Calculated properties

According to PBEsol, a neutral Cu interstitial in InGa6P2As5 (Imm2) (28-atom cell, from the pure elements) has a formation energy E_f of 1.8 eV.

According to HSE06, a monoclinic Cd5 S1 Te4(010) slab (Cm) (film thickness 4.5 Å) has a theoretical E_g of 2.8 eV.

At the r²SCAN level, the point defect Ni_Ir (next to 2 In and 10 Ir) in tetragonal In1 Ir8 (I4/mmm) (1 in every 24 substituted) shows a substitution energy of -0.1 eV.

According to r2SCAN+rVV10, a monoclinic Cr1 F8 Sc2(110) slab (C2/m) (film thickness 5.1 Å) has a magnetic moment of 0.4 μ_B/atom.

According to PBEsol, trigonal Ba2 Ca1 Fe2 O9 Ru1 (P3̄m1) has a ΔH_f of -2.0 eV/atom.

According to r2SCAN+rVV10, an orthorhombic Al6 Ir5(001) slab (Immm) (film thickness 6.3 Å) has a N(E) within ~0.2 eV of E_F of 0.342 states/eV per atom.

According to HSE06, orthorhombic Cr1 Ta5 (Cmmm) has a N(E) within ~0.2 eV of E_F of 0.923 states/eV per atom.

According to r²SCAN, the point defect Va_As⁰ (site 1 of 3) in orthorhombic Al3 As3 In2 Sb2 (Imm2) (50-atom host supercell) has an average outward movement of the atoms coordinating the defect site of -0.406 angstrom and a largest host-atom relaxation distance of 0.996 angstrom.

According to mBEEF, the point defect F_N in trigonal Hf1 N1 Zr1 (P3m1) (1 in every 9 substituted) (remark: doubtful: it includes the strain energy of another functional's geometry) has a substitution energy of 0.1 eV.

At the PBEsol level, a neutral In vacancy (next to 4 Sb) in In2Al2AsSb3 (Pm) (32-atom cell, from the pure elements) shows a formation energy E_f of 1.9 eV.

According to vdW-DF2, the point defect Sc_Zr (13-fold site) in monoclinic Co2 Si4 Zr3 (C2/m) (1 in every 9 substituted) has a N(E) within ~0.4 eV of E_F of 0.637 states/eV per atom.

According to rVV10, a 2D sheet of hexagonal Nb1 Te2 (P6̄m2) (thickness of 3 layers) has a N(E) within ~0.2 eV of E_F of 1.045 states/eV per atom.

According to r2SCAN+rVV10, a monoclinic Ba2 Li2 S5 Zr1(010) slab (C2/m) (film thickness 4.0 Å) has a conduction band minimum below the vacuum level of 2.7 eV.

According to PBEsol, Ti4MnTe4 (I4/m) has a ΔH_f of -0.7 eV/atom.

According to HSE06, a hexagonal Rh5 W1(101̄0) slab (P6̄2m) (film thickness 8.1 Å) has a N(E) within ~0.2 eV of E_F of 0.899 states/eV per atom.

At the PBEsol level, Y5ScN6 (C2/m) (remark: without LO-TO splitting) shows a highest Γ-point phonon frequency of 574 cm⁻¹.

According to r²SCAN, Hf6PtBi (Pm-3) has a N(E) within ~0.4 eV of E_F of 0.778 states/eV per atom.

According to SOGGA, the point defect Bᵢ⁰ in tetragonal Mo2 O10 Ru1 V1 (P4) (28-atom supercell, referenced to the pure elements) (remark: doubtful: it includes the strain energy of another functional's geometry) has a formation energy E_f of -1.2 eV.

According to TASK, the point defect Va_Ti⁰ (7-fold site) in monoclinic Te8 Ti5 (C2/m) (26-atom host supercell) has a N(E) within ~0.4 eV of E_F of 0.553 states/eV per atom.

According to HSE06, AgCdGaTe3 (Cm) has a theoretical E_g (direct) of 0.708 eV.

At the PBEsol level, the point defect Cd_Pd in rhombohedral Ag1 Pd2 Y4 (R3̄m) (1 in every 8 substituted) shows a N(E) within ~0.4 eV of E_F of 0.878 states/eV per atom.

According to HSE06, the point defect Mg_Zn⁰ (site 1 of 3) in monoclinic Mg1 O6 Zn5 (C2/m) (36-atom supercell, referenced to the pure elements) has a formation energy E_f of -2.8 eV.

According to r²SCAN, a tetragonal Ba2 Cr1 F1 O3(100) slab (P4/nmm) (film thickness 5.9 Å) has an E_vac − E_VBM of 2.2 eV.

At the HSE06 level, a rhombohedral Ir1 K1 S2(112̄0) slab (R3̄m) (film thickness 5.6 Å) shows a theoretical E_g of 0.0 eV.